DFT results

## TiN (100), bare, reaction BuCHCH2 → C6H11* + H* (by C-H scission, with the H going to the surface's N; BuCHCH2 = 1-hexene), lateral cell area: 1.16 nm²
r²SCAN+rVV10 results
length of the new H-N bond in the product: 1.02 Å